Calculated properties

Compound	Space group	Functional	Result
Dy2GeAt2	R-3m, No. 166	r²SCAN+rVV10	effective mass of conduction electrons within the a–b plane 0.24 m_0; electron effective mass along c 7.1 m_0
RbScP2S6	Fdd2	r²SCAN+rVV10	electron effective mass along the a axis 2.9 m_0; electron effective mass along the b axis 4.2 m_0; electron effective mass along c 7.7 m_0
zirconium vanadium oxide ZrVO4	I4_1/a, No. 88	r²SCAN+U	effective mass of conduction electrons within the a–b plane 1.4 m_0; electron effective mass along c 18 m_0
C5H4N2O5Sr	P2_1/c, No. 14	r²SCAN+rVV10	electron effective mass along the b axis 2.2 m_0; electron effective mass at 2° from the c axis 7.9 m_0; conduction-band effective mass 2° off the bc-plane normal 12 m_0
barium zinc bismuth antimonide Ba2ZnBiSb	Cmc2_1, No. 36	r²SCAN+rVV10	electron effective mass along the b axis 0.12 m_0; electron effective mass along c 0.16 m_0; electron effective mass along the a axis 0.21 m_0
calcium titanium oxide CaTi2O4	I4_1/a, No. 88	r²SCAN+U	effective mass of conduction electrons within the a–b plane 1.9 m_0; electron effective mass along c 5.6 m_0
C6H2N2S2	P-1	r²SCAN+rVV10	electron effective mass along a direction 17° from [10−1] 2.4 m_0; electron effective mass along a direction 6° from [1−11] 3.2 m_0; electron effective mass along a direction 13° from [111] 6.5 m_0
AsF3	Pna2_1, No. 33	r²SCAN+rVV10	electron effective mass along c 1.0 m_0; electron effective mass along the b axis 2.0 m_0; electron effective mass along the a axis 3.9 m_0
mercury thallium fluoride Hg2TlF	Pmmn, No. 59	r²SCAN+rVV10	electron effective mass along the a axis 0.13 m_0; electron effective mass along the b axis 0.54 m_0; electron effective mass along c 1.5 m_0
silver scandium indium sulfide Ag2ScInS4	I-4, No. 82	r2SCAN	effective mass of conduction electrons within the a–b plane 0.40 m_0; electron effective mass along c 0.48 m_0
C13H8Cu2N2O5	C2/c	r²SCAN+rVV10	effective mass mn* for electrons 4° away from the a axis 4.1 m_0; electron effective mass along the b axis 5.5 m_0; electron effective mass me* at 4° from the (001) normal 20 m_0
cadmium plutonium oxide Cd3PuO6	R-3, No. 148	r2SCAN	effective mass of conduction electrons within the a–b plane 14 m_0; electron effective mass along c 13 m_0
CoMnCrO4	P4122	r²SCAN+U	effective mass of conduction electrons within the a–b plane 1.5 m_0; electron effective mass along c 3.3 m_0
Tl(NH3)2F	C2/c, No. 15	r²SCAN+rVV10	electron effective mass along the b axis 0.58 m_0; electron effective mass along a direction 18° from [10−1] 0.87 m_0; electron effective mass along a direction 10° from [101] 2.8 m_0
cerium plutonium nitride Ce2PuN4	Pbam, No. 55	r2SCAN	electron effective mass along c 2.8 m_0; electron effective mass along the a axis 14 m_0; electron effective mass along the b axis 49 m_0
lanthanum chromium tantalum oxide LaCrTaO6	P-31c, No. 163	r²SCAN+U	effective mass of conduction electrons within the a–b plane 1.9 m_0; electron effective mass along c 4.0 m_0
Tl2TeSe4	C2/m, No. 12	r²SCAN+rVV10	conduction-band effective mass 12° off the bc-plane normal 0.14 m_0; electron effective mass at 12° from the c axis 0.30 m_0; electron effective mass along the b axis 0.37 m_0
Sc2Te5O13	P-1, No. 2	r²SCAN+rVV10	electron effective mass at 45° from the b axis 1.4 m_0; electron effective mass at 39° from the c axis 1.6 m_0; conduction-band effective mass 21° off the bc-plane normal 3.4 m_0
strontium copper scandium selenide SrCuScSe3	Cmcm, No. 63	r2SCAN	electron effective mass along the a axis 0.43 m_0; electron effective mass along the b axis 1.2 m_0; electron effective mass along c 1.4 m_0
AuAsOSe	P2_1, No. 4	r2SCAN	effective mass mn* for electrons 4° away from the a axis 0.58 m_0; electron effective mass along the b axis 0.94 m_0; electron effective mass me* at 4° from the (001) normal 6.0 m_0
NaPuSnCl6	P-31c	r²SCAN+rVV10	effective mass of conduction electrons within the a–b plane 24 m_0; electron effective mass along c 35 m_0
ordered CsSnI0.5Cl2.5	Amm2, No. 38	r²SCAN+rVV10	electron effective mass along the b axis 0.098 m_0; electron effective mass along the a axis 1.6 m_0; electron effective mass along c 1.6 m_0
FrSbTeO6	Imma, No. 74	r2SCAN	electron effective mass along the a axis 0.27 m_0; electron effective mass along c 0.28 m_0; electron effective mass along the b axis 0.28 m_0
sodium iron chloride NaFe2Cl8	C2/m, No. 12	r²SCAN+U+rVV10	electron effective mass along a direction 25° from [101] 25 m_0